{"compound": "As substituting for Si at the coincidence interface of C54 TiSi2(001) with two sheets of graphene", "system": "substituting on the most open Si site, one solute atom per 0.59 nm², matched at 1:4 surface cells, rotated by 0.1°, graphene strained by -2.8% and -3.4%, with a the shortest axis and c the longest", "method": "r2SCAN+rVV10", "remark": "not checked against measurements; an idealized interface, with no sites tried inside the graphene", "segregation energy from a substitutional site in bulk TiSi2 (negative if bound) [eV]": -0.90}
{"compound": "gaseous Os(OH)2", "system": "name: dihydroxoosmium", "method": "PBE0-D3(BJ)//ωB97X-D3(BJ)", "remark": "not checked against measurements; a ground state's spin is unsure; not a one-electron transition, so may not be a spectrum's first strong band", "vertical ionization energy [eV]": 8.19}